r2SCAN + SOC run on Ca4PtO6 [No. 167], hole-type charge carriers (remark: The holes are so heavy that they may hop rather than move in bands, which the calculation assumes) finished: absolute Seebeck coefficient S(T = 900 K) at doping level N = 1e+18 cm⁻³ = 830 uV/K, absolute Seebeck coefficient S(T = 900 K) at doping level N = 1e+19 cm⁻³ = 632 uV/K, absolute Seebeck coefficient S(T = 900 K) at doping level N = 1e+20 cm⁻³ = 433 uV/K, absolute Seebeck coefficient S(T = 900 K) at doping level N = 1e+21 cm⁻³ = 232 uV/K
DFT (r2SCAN) run on Ag2SiF6 [No. 12] finished: static k value = 6.6
r2SCAN+rVV10 run on La4N2S3 [No. 12], at 300 K finished: median group speed of heat-carrying modes in the direction of best heat conduction = 1.8 km/s, median τ of heat-carrying phonons along the κ_max direction = 16 ps
r2SCAN+U run on Ca3Fe2Si3O12 [No. 230] finished: phonon free energy Fph(50 K) = 82 meV/atom, phonon free energy Fph(100 K) = 81 meV/atom, phonon free energy Fph(200 K) = 75 meV/atom, phonon free energy Fph(298 K) = 63 meV/atom, phonon free energy Fph(600 K) = -7 meV/atom, phonon free energy Fph(1000 K) = -153 meV/atom
DFT (r2SCAN) run on BaCa2MgSi2O8 [P-3] finished: (∂Eg/∂T)_V at 300 K = -1.24 meV/K, electron-phonon zero-point renormalization of the band gap (fixed lattice) = -699 meV, electron-phonon renormalization of the band gap at 300 K (fixed lattice) = -913 meV
r2SCAN+U run on Cr2VMoO6 [No. 146], at 600 K finished: wavenumber below which modes carry 50% of the heat in a polycrystal with 100 nm grains = 112 cm^-1, wavenumber below which modes carry 90% of the heat in a polycrystal with 100 nm grains = 270 cm^-1
r2SCAN + SOC run on Ca4SbPO [No. 107] finished: undoped conductivity σ divided by scattering time τ at 900 K = 0.00081 ×10¹⁸ per Ω m s
hybrid DFT (HSE06) run on Sr3Co(CN)3 [No. 176] finished: ε∞ = 5.43, refractive index (RI) = 2.33, birefringence = 0.203, below-bandgap Fresnel reflectance = 0.160, electronic dipole polarizability = 25.0 Å³ per formula unit
DFT (r2SCAN) run on Al11O15N [No. 1] (remark: signs depend on the cell's orientation) finished: piezoelectric coefficient e31 = -0.04 C/m2, piezoelectric coefficient e32 = -0.06 C/m2, piezoelectric coefficient e33 = 0.16 C/m2, piezoelectric coefficient e34 = -0.02 C/m2, piezoelectric coefficient e35 = 0.05 C/m2, piezoelectric coefficient e36 = -0.02 C/m2
r2SCAN+U and HSE06 run on InGeWO6 [No. 102] finished: frequency of the strongest IR mode = 397 cm^-1, band strength A of the most intense IR absorption = 2957 km/mol, sum of IR intensities = 9932 km/mol, frequency of the highest polar LO mode = 810 cm^-1
DFT (r2SCAN) run on YAG (Y3Al5O12) [Ia-3d], at 300 K finished: median MFP of heat-carrying phonons = 180 nm, median group velocity of heat-carrying phonons = 4.7 km/s, median lifetime of the phonons responsible for heat conduction = 26 ps
r2SCAN and r2SCAN+rVV10 run on Cd5Se4S [No. 156] finished: static k value = 9.5
DFT (r2SCAN) run on Ba7Sn(BO3)6 [No. 148], at 600 K finished: lattice thermal conductivity along the a axis = 0.80 W/(m K), lattice thermal conductivity along the b axis = 0.80 W/(m K), lattice part of the thermal conductivity along c = 0.91 W/(m K)
DFT (r2SCAN) run on Gd2OS2 [P21/c] (remark: without LO-TO splitting) finished: highest Γ-point phonon frequency = 500 cm^-1
HSE06 + SOC run on trirutile Li2GeF6, hole-type charge carriers finished: absolute Seebeck coefficient S(T = 900 K) at doping level N = 1e+18 cm⁻³ = 815 uV/K, absolute Seebeck coefficient S(T = 900 K) at doping level N = 1e+19 cm⁻³ = 617 uV/K, absolute Seebeck coefficient S(T = 900 K) at doping level N = 1e+20 cm⁻³ = 419 uV/K, absolute Seebeck coefficient S(T = 900 K) at doping level N = 1e+21 cm⁻³ = 228 uV/K
r2SCAN and r2SCAN+rVV10 run on Ag3VSe2S2 [No. 35] finished: static k value = 6.4